Calculated properties

At the RPBE//rev-vdW-DF2 level, the reaction Ni(CH3CH(CH2)CH3)Cl* + H* → NiCl* + CH3CH(CH3)CH3* on Al/Ni-terminated NiAl(110) (remark: this method puts whole depositions too far uphill) shows an energy of reaction with all species adsorbed separately of -0.56 eV.
According to r²SCAN molecular dynamics, the recoil ejection of GeH2 from the surface of hydrogen-terminated Si0.5Ge0.5 (100)-(2×1) with singly capped dimer atoms, modified by adding 0.8 × 10¹⁴ cm⁻² of HF (kick along the outward normal to the group GeH2 as a whole, which has 1 Ge-Si and 1 Ge-Ge bonds to the surface and whose Ge lies 1.38 Å below the highest atom, 1.22 nm² cell at 0 K, one trajectory after a recoil of 5.391 eV) has a potential energy change ΔV at 494.8 fs along the trajectory of 4.57 eV.
At the ωB97X-D3(BJ) level, the complex of Al(CH3)2I with Al(CH3)I2 formed when Al(CH3)3 and AlI3 exchange ligands in the gas phase (singlet) shows an Al-C bond length (bond that breaks during the reaction) of 4.39 angstrom, an aluminum-carbon bond order from Mayer analysis for the bond that the reaction breaks of 0.00, an Al-I bond length (bond that breaks during the reaction) of 2.61 angstrom, an aluminum-iodine bond order from Mayer analysis for the bond that the reaction breaks of 0.71, a distance between the Al and I atoms that become bonded in the reaction of 2.66 angstrom and an Al-I MBO (bond formed on reaction) of 0.61.
According to r²SCAN ΔSCF on r²SCAN+rVV10 geometries, a Ge atom (in GeH; bonded to H, and to 3 Ir of the surface) of reacted GeH4 (split into GeH (on Ir) and 3 × H (on Ir)) on bare Ir(111) surface (coverage 0.98 per nm²) (remark: not checked against measurements; a 3p hole stands in for the 3d one; other products may be lower) has a ΔEB(Ge 3d5/2) relative to Ge bound to 4 H in GeH4(g), with the adsorbate-free work function φ added to the Fermi-referenced EB of -1.98 eV, an initial-state contribution to ΔCEBE(Ge 3d5/2) w.r.t. Ge bonded to 4 H in an isolated GeH4 molecule, with the work function φ of the adsorbate-free slab added of 1.73 eV and a final-state (FS) term of the Ge 3d5/2 CLS (ref. Ge bound to 4 H in GeH4 gas, adsorbate-free surface WF added) of -3.71 eV.
According to r²SCAN+rVV10, the reaction HfCl4 → HfCl3* + Cl* at a full inhibitor layer of aniline (bound by aniline → C6H6N* + ½ H2; 1.9 per nm²) on bare Ru(0001) (1.57 nm² cell) (remark: not checked against measurements) has an ETS relative to the separated reactants of -3.33 eV, an activation energy Ea referenced to the adsorbed state of 0.00 eV, a change in transition-state energy on inhibition, inhibited minus uninhibited, most favourable site on each surface of -0.51 eV and a reaction energy with the products still adsorbed, referenced to the separated reactants of -3.59 eV.
According to PBEsol on r²SCAN+rVV10 geometries, Gd substituting for Hf paired with an O vacancy at the 180° domain wall on (010) in polar orthorhombic (Pca2₁) Hf0.5Zr0.5O2 (with the tetragonal pattern reversed and the polar layers in register, which is locally Pbca, cations ordered in planes that alternate along c, charge +1, defect at (0, 0, 0) and (0.25, -0.25, 0.25) of the non-polar parent's cell, 3-fold O site, one defect per 53 Å² of wall) (remark: not checked against measurements; uncorrected for its images' field, which can attract the wall) has a trapping energy of the defect at the domain wall, positive if attractive of 0.046 eV and an abs(E_domain 1 − E_domain 2) of the defect of 0.000 eV.
At the r²SCAN+rVV10 level, ZrCl4 on amorphous Al2O3 (7.2 F per nm²) (coverage 0.90 per nm², intact) (remark: one small patch, and a learned potential made the glass; the surface is metastable, as it has a lower form; a bond of the surface opens) shows a total Bader charge summed over the adsorbate atoms, net of nuclear charge of -0.04 e and an adsorption-induced vacuum level shift of 0.28 eV.
At the r²SCAN level, an O atom (neighbours Zn at 1.95 Å (which has 4 O), Zn at 2.01 Å (4 O), Zn at 2.01 Å (4 O), In at 2.19 Å (5 O)) in amorphous In-Zn oxide (In:Zn = 1:5) (defect-free, quenched sample 2) (remark: not checked against measurements; a learned potential made the glass) shows an O 1s binding energy shift in the initial-state approximation, relative to the O mean in the pristine film of 0.08 eV.
According to r²SCAN ΔSCF on r²SCAN+rVV10 geometries, a surface O atom (bonded to 3 La, and to Si of the adsorbate; 0.1 Å below the adsorbate-free surface's top heavy atom) beside the adsorbed product of the step O-H* + SiMe3(NMe2) → O-SiMe3* + HNMe2 on hydroxylated hexagonal La2O3(0001), with 10.0 OH per nm² (coverage 0.83 per nm²) (remark: its lab check passed, but had no case like this; one of several forms of this termination; the surface is metastable, as it has a lower form; the product may have lower forms; a little less sure, as it converged slowly) has an O 1s core-electron binding energy (CEBE) from the adsorbate-free substrate's vacuum level on a scale anchored to one measured line of 533.88 eV.
According to rev-vdW-DF2//r²SCAN+rVV10, the reaction NH3(g) → NH2* + H* (dissociative adsorption; NH2 goes to the Al atom and H to the N atom) at two bonded surface atoms (bare Al and bare N) on clean AlN (10-10) (1.23 nm² cell) (remark: r2SCAN+rVV10 missed its lab check on barriers) has an Ea (relative to the adsorbed state) of 0.76 eV, an ETS relative to separated reactants of -1.06 eV and a reverse barrier height Eb,rev of 1.27 eV.
At the r²SCAN+rVV10 level, the reaction Ti(NMe2)4 → Ti(NMe2)3* + NMe2* (dissociative adsorption) on bare Si(100)-p(2×2), buckled-dimer reconstruction (1.18 nm² cell) (remark: crowded by its periodic images) shows a ZPE contribution to the surface reaction barrier Ea, referenced to the adsorbed reactant of -0.02 eV and a ZPE correction to the transition state energy, referenced to the separated reactants of 0.06 eV.
At the HSE06 level, vanadium (V, which isn't a vacancy) on Ga's site in zinc-blende GaP [F-43m] (remark: less sure for a partly filled d or f shell; this method missed its lab check) shows an E(-/0) - E_VBM of 1.61 eV and an E_CBM - E(-/0) of 0.65 eV.
At the r²SCAN ΔSCF on r²SCAN+rVV10 geometries level, a Cl atom (bonded to 2 Zr of the surface) of reacted Si2Cl6 (split into Cl4Si2 (on O and Zr) and 2 × Cl (on Zr)) on pristine (-111) facet of m-ZrO2 (coverage 0.75 per nm²) (remark: not checked against measurements; other products may be lower) shows a Cl 2p3/2 core-level shift with respect to Si-bound Cl in gaseous Si2Cl6 of -3.20 eV, a Cl 2p3/2 BE shift, initial-state part (reference: Cl bonded to Si in gas-phase Si2Cl6) of -1.66 eV and a core-hole screening part of the Cl 2p3/2 CLS relative to Cl bonded to Si in an isolated Si2Cl6 molecule of -1.54 eV.
At the ωB97X-D3(BJ) level, gaseous Co(HCOO)(CO)2 shows a total dipole moment of 2.16 D.
At the r²SCAN level, titanium mononitride (TiN) [Fm-3m, #225] (in tension along [111], other stresses relaxed) shows a deformation energy ΔE at 1% strain in tension of 1.4 meV atom⁻¹, a deformation energy ΔE at 2.5% strain in tension of 8.4 meV atom⁻¹, a deformation energy ΔE at 5% strain in tension of 32.7 meV atom⁻¹, a deformation energy ΔE at 7.5% strain in tension of 72.1 meV atom⁻¹, a deformation energy ΔE at 10% strain in tension of 125.6 meV atom⁻¹ and a deformation energy ΔE at 12.5% strain in tension of 192.6 meV atom⁻¹.
According to r²SCAN, an O atom (bonded to 4 In; 2.64 Å from the defect) at an O vacancy holding two H (charge +2; as one H on metal and a hydroxyl; the missing O was bonded to 3 In and 1 Ga; nearest metals In at 2.2 Å, In at 2.2 Å, In at 2.3 Å, Ga at 2.4 Å and In at 3.1 Å) in amorphous phase of In-Ga-Zn-O with 4:1:1 cation stoichiometry (remark: not checked against measurements; a learned potential made the glass; without the cell's charged background, about 0.2 eV higher per unit of positive charge; with the core hole its sign may differ) has an O 1s binding energy shift in the initial-state approximation, relative to the O mean in the pristine film of 0.41 eV and a ΔEB(O 1s, initial state) with respect to the same site in the defect-free cell of 0.29 eV.
At the r²SCAN level, GaN (wurtzite), B content 25% of cation sites (stress-free, one quasi-random Ga36B12N48 cell) (remark: not checked against measurements) shows an ε⊥^S (static, E ⊥ c) of 10.06 and an ε33^S (static) of 12.25.
At the HSE06 on r²SCAN geometries level, InP (F-43m) with Sn on 6.25% of the In sites (1.2×10²¹ cm⁻³) (periodic array of neutral dopants, at the undoped r2SCAN+rVV10 lattice, no spin-orbit coupling) (remark: not checked against measurements; the sampled k-points may miss some valleys) shows a Fermi level referenced to the CBM in the charged, jellium-compensated undoped cell with as many conduction electrons of 1.104 eV.
At the scalar-relativistic LDA level, an isolated system of one neutral nickel atom and one neutral hafnium atom (lowest electronic state found, spin-unrestricted) (remark: unlike r2SCAN's) shows a net number of unpaired spins at a separation of 1.6 Å of 0.00 and a net number of unpaired spins at a separation of 1.8 Å of 0.00.
According to PBE0-D3(BJ)//ωB97X-D3(BJ), gaseous Si(SiH3)Cl2 (name: dichloro(silyl)silicon) (remark: not checked against measurements) has a vertical ionization potential of 8.30 eV, an electron affinity at the fixed neutral geometry of 1.56 eV, an adiabatic electron affinity (AEA) of 2.35 eV and an anion vertical detachment energy of 2.97 eV.
At the ωB97M-V//r²SCAN+rVV10 level, the reaction C2H5O* + H2O → EtOH + OH* at a full inhibitor layer of ethanol (bound by EtOH + OH* → C2H5O* + H2O; 3.4 per nm²) on a-SiO2 with an OH site density of 4.1 sites/nm² (1.45 nm² cell) (remark: r2SCAN+rVV10 missed its lab check on layers' densities and losses; a lower path may exist; one patch of a glass that a learned potential made; the slab has a lower form) shows an activation energy Ea referenced to the adsorbed state of 1.61 eV and an ETS relative to the separated reactants of 1.06 eV.
According to r²SCAN-D4/SMD//B3LYP-D4, the reaction of CH3C(O)OOH with SiF(OH)(SiH3)2 in water to give CH3COOH and SiF(OH)(SiH3)(OSiH3) (undissociated molecules at 1 mol/L in pure water, no explicit solvent) (remark: checked against only a few measurements) has a ΔG_rxn at 25 °C of -530.6 kJ/mol.
At the B3LYP-D4/C-PCM level, the third transition state in the aqueous cleavage of the Si-O bond of Si(NH2)(OH)2-OSiH3 (a cluster model of silicon oxynitride) by water (helped by H3PO4) (3 further explicit waters, etchant at 1 mol/L, associative path; at this point: H transfer) shows a Si–O(leaving group) distance of 1.850 angstrom and an unsigned wavenumber of the imaginary mode of 441 cm⁻¹.
At the r²SCAN level, an O atom (bonded to 3 In and 1 Zn; 2.84 Å from the defect) at interstitial H (charge -1; as H on metal; nearest metals In at 1.9 Å, In at 1.9 Å, In at 3.1 Å, Zn at 3.1 Å and Zn at 3.2 Å) in amorphous indium-zinc oxide (1:2 In:Zn) (remark: such values missed their lab check; a learned potential made the glass; usually not the lowest form at this charge) shows a ¹⁷O NMR quadrupolar coupling parameter C_Q of -2.70 MHz and an asymmetry parameter η of the electric field gradient tensor of 0.19.
According to optB86b-vdW, a 4-layer stack of InSe in AbbA BccB CbbC BaaB stacking (sites lettered from the bottom, anions in capitals) (remark: not checked against measurements) has a VBM relative to the vacuum level above of -5.624 eV and an E_CBM − E_vac (top side) of -4.937 eV.
According to B3LYP-D4/C-PCM with no outer waters, the aqueous species Ge(C4H4O6)(OH)3(H2O)⁻ (distorted octahedral, singlet, ligand bound by 1 alcohol O and 1 carboxyl O, protonated at alcohol O and carboxyl O; ligand, in any protonation state: L-tartrate) has a bond length from Ge to the ligand's alcohol O of 1.865 Å, a bond distance between the germanium centre and the carboxyl O donor atom of 1.994 angstrom, a shortest Ge–OH bond length of 1.820 angstrom, a longest Ge–O(hydroxide) bond length of 1.855 angstrom and a Ge–O(water) bond distance of 2.416 angstrom.
According to RPBE, a single manganese atom on the (111) face of aluminum (remark: the same calculation in r2SCAN+rVV10 missed its lab check on barriers) has an adatom migration barrier for hopping in the most favorable direction of 0.034 eV.
According to r²SCAN+rVV10, the reaction Si-CH3 + H2 → Si-H + CH4 of one molecule with one Si-CH3 bond in low-k organosilicate glass (SiCOH) with a 2:3 CH3:Si ratio (Si27C18O45H54 supercell) (at one 1.84 Å bond picked as typical, with the attacked Si bonded to 3 O and 1 C, and the leaving C to 3 H and 1 Si at angles of 110°, 110° and 111° to the bond) (remark: this method missed its lab check on reaction energies; the glass is a bond-switching model) has a reaction free energy ΔG (T = 25 °C, p = 1 bar for each gas, byproduct desorbed into the gas) of 0.08 eV, a reaction free energy ΔG (T = 400 °C, p = 1 bar for each gas, byproduct desorbed into the gas) of 0.04 eV and a reaction free energy ΔG (T = 900 °C, p = 1 bar for each gas, byproduct desorbed into the gas) of 0.04 eV.
According to rev-vdW-DF2, the reaction Ta(CH3O)3(NH)* → Ta(CH3O)2(NH)* + CH3O* on N-terminated ε-TaN(10-11) (remark: this method missed its lab check) has an activation energy from the adsorbed reactant of 0.58 eV.
At the harmonic transition-state theory on RPBE//rev-vdW-DF2 level, decomposition of adsorbed CCHCHCC to adsorbed CHCHCC and adsorbed atomic carbon on Al/Co-terminated CoAl(110) shows a log10 k_fwd (s⁻¹) at 200 °C of -7.6, a log10 k_fwd (s⁻¹) at 300 °C of -4.2, a log10 k_fwd (s⁻¹) at 400 °C of -1.8 and a log10 of the reverse rate coefficient in s⁻¹ per surface site at 300 °C, for unit coverages of the reacting species of 3.5.
According to binary-encounter-Bethe (BEB) theory on Hartree-Fock orbitals with an ωB97M-V threshold, gaseous Ir(SiH3)(CO) (name: carbonyl(silyl)iridium) (remark: not checked against measurements; Hartree-Fock's electronic state may differ from DFT's) has a Maxwellian electron-impact ionization rate coefficient at Te = 2 eV of 6.1e-16 m³/s, a Maxwellian electron-impact ionization rate coefficient at Te = 3 eV of 4.1e-15 m³/s, a Maxwellian electron-impact ionization rate coefficient at Te = 5 eV of 2.3e-14 m³/s and a Maxwellian electron-impact ionization rate coefficient at Te = 10 eV of 1e-13 m³/s.
At the scalar-relativistic LDA level, an isolated pair of neutral Ag and Ta atoms (lowest electronic state found, head-on collision, by centre-of-mass energy) (remark: not checked against measurements) shows an apsis of the collision at 300 eV of 0.954 angstrom, an apsis of the collision at 1000 eV of 0.725 angstrom and an apsis of the collision at 3000 eV of 0.534 angstrom.